Calculated properties

CaAgAsO4 [#82] was studied in DFT (r2SCAN), where its bulk modulus B equals 50 GPa.

Within SOGGA, PbRuTeO6 [#149] (remark: without LO-TO splitting) is found to have a maximum zone-center phonon frequency (no LO-TO splitting) of 635 cm⁻¹.

Within DFT (PBEsol), K2CaSnS4 [#10] is found to have a cell volume per atom of 24.6 Å³ per atom.

HfAuCd2 [F-43m] was studied in vdW-DF3-opt2 (remark: without LO-TO splitting), where its maximum zone-center phonon frequency (no LO-TO splitting) equals 140 cm⁻¹.